According to r2SCAN+rVV10, a TlPbI₃(001) slab (No. 63) (outermost layer half a plane of TlI, subsurface I, from the bulk band edges) has an ionisation energy of 6.09 eV.